Within r²SCAN on HSE06 geometries, the complex formed by H in an interstitial position and an O vacancy defect in corundum (Al2O3) (charge 0, spin 1/2, about C1 symmetry, nucleus: H with 2 Al at 1.65 to 1.81 Å, part of the defect, 2.26 Å from the atom with the most spin) (remark: this charge is never the stable one) is found to have a ¹H Fermi contact coupling of 55.2 MHz, an electron–nuclear dipolar coupling A_dip of ¹H (A∥ = A_iso + 2A_dip) of 21.2 MHz and an integrated spin magnetization in the atom's Voronoi volume of 0.226 electrons.
gaseous Hhfac⁻ (doublet, anion of: hexafluoroacetylacetone (enol)) was studied in ωB97X-D3(BJ), where its shortest C–F bond distance equals 1.356 Å, its largest carbon–fluorine bond length equals 1.368 Å, its shortest bond distance r(C–C) equals 1.394 Å, its max. bond length d(C-C) equals 1.512 Å, its shortest C–O bond distance equals 1.293 Å and its largest carbon–oxygen bond length equals 1.362 Å.
hydrogen interstitial defect in a-In-Zn-O, In/Zn = 1/1 was studied in HSE06 (relaxed in HSE06) (remark: a learned potential made the glass; not checked against measurements; leaves out levels buried in the valence band; some of its traps are shallow in r2SCAN, and may ionise in a larger cell), where its standard deviation over sites of the filled Kohn-Sham defect level (charge -1, as a hydroxyl beside two trapped electrons) equals 0.28 eV.
Within HSE06 on r²SCAN geometries, an O atom (bonded to 3 Ga at 1.86 to 1.94 Å) (the lower in coupling of 2 such) in glassy Ga2O3 (pristine, quenched model 4) (remark: such values missed their lab check; a learned potential made the glass) is found to have a ¹⁷O C_Q of 6.03 MHz.
LuOsB2 (Pnma) (r²SCAN geometry, b < a < c setting) was studied in r²SCAN + Boltzmann transport with a constant mean free path (remark: not checked against measurements), where its Δρ_⊥/ρ_0 (orbital, averaged over three axes, Bλ = 100 T·nm) equals 2.0 %, its Δρ_⊥/ρ_0 (orbital, averaged over three axes, Bλ = 1000 T·nm) equals 56 %, its orbital contribution to the longitudinal magnetoresistance at Bλ = 100 T nm, averaged over x, y and z equals 1.1 % and its orbital contribution to the longitudinal magnetoresistance at Bλ = 1000 T nm, averaged over x, y and z equals 18 %.
the gas-phase reaction MoEt6 → MoHEt5 + C2H4 was studied in PBE0-D3(BJ) (remark: not checked against measurements), where its ΔrH(298 K) equals 64.0 kJ/mol and its reaction entropy change at 298 K, 1 bar equals 170 J/(mol K).
Within rev-vdW-DF2//r²SCAN+rVV10, the reaction Si2H6(g) → Si2H5* + H* (dissociative adsorption) at the two atoms of one dimer (bare Ge and bare Ge) on clean, fully strained Si0.75Ge0.25(001)-2×1, lattice-matched in plane to Si (strain −1.0%) (2.36 nm² surface cell) (remark: r2SCAN+rVV10 missed its lab check on barriers; one random arrangement of the alloy) is found to have a forward reaction barrier from the adsorbed state of 0.61 eV, a relative energy of the transition state (zero = separated reactants) of 0.12 eV, a reverse activation energy of 1.66 eV and an E_a,overall (largest energy increase from any state to a later one) of 0.61 eV.
Within RPBE + harmonic transition-state theory on rescaled rev-vdW-DF2 geometries and vibrations, H migration (outward) at RuAl(100) (Al termination) (absorbed H (up to 2.15 Å deep) to adsorbed, each in its lowest-energy site, 1.4 atoms/nm², over-barrier hopping only) (remark: not checked against measurements; has an imaginary mode, so a lower structure may lie near) is found to have a log10 of the rate coefficient in 1/s at 200 °C of 4.9, a log10 of the rate coefficient in 1/s at 300 °C of 6.0 and a log10 of the rate coefficient in 1/s at 400 °C of 6.7.
Ga substituting for C in 4H-SiC (at the 2b Wyckoff position with 4 Si nearest neighbours, average distance 1.88 Å) was studied in DD-RSH-CAM (remark: this method missed its lab check on levels), where its 0–0 transition energy for hole capture starting from charge state -1 equals 1.83 eV, its Franck-Condon shift d_FC for capture of a hole by a center of charge -1 equals 0.37 eV, its avg. phonon energy (h⁺ capture at q = -1) equals 82 meV, its lower limit of the Huang-Rhys parameter for hole capture at q = -1 equals 4.5, its classical barrier for nonradiative hole capture in charge state -1 equals 1.45 eV and its E_em (radiative h⁺ capture, initial charge -1) equals 1.46 eV.
the unimolecular gas-phase decomposition of ScCl2(NCO) to ScCl2 + NCO was studied in r²SCAN-D4//ωB97X-D3(BJ) (remark: not checked against measurements), where its dissociation energy at 0 K equals 5.23 eV.
Within HSE06 ΔSCF on r²SCAN+rVV10 geometries, a C atom (in C6H18HfN3; bonded to 3 H and N; C-N 1.45 Å; one of 5 alike) of the adsorbed product of the step O-H* + Hf(NMe2)4 → O-Hf(NMe2)3* + HNMe2 on a-InGaZnO4 functionalized with OH at 6.9 groups/nm² (coverage = 0.86/nm2) (remark: not checked against measurements; one small patch, and a learned potential made the glass; the surface is metastable, as it has a lower form; the product may have lower forms) is found to have a C 1s CLS vs. the C site with one N and 3 H as bonded neighbours in gas-phase TDMAHf of -0.95 eV.
The reaction O-Si(OEt)3* + H → O-Si(OEt)2(OCHMe)* + H2 (hydrogen abstraction by a radical; following O-H* + Si(OEt)4 → O-Si(OEt)3* + EtOH; the grafted Si is bonded to one O of the surface) on (101) surface of α-cristobalite SiO2 with 4.9 Q³ silanols per nm² (1.63 nm² supercell) was studied in rev-vdW-DF2//r²SCAN+rVV10 (remark: not checked against measurements), where its energy of the separated products relative to the separated reactants equals -0.39 eV, its energy of the adsorbed products relative to the separated reactants, prior to desorption equals -0.45 eV and its ΔE_des (gaseous product) equals 0.05 eV.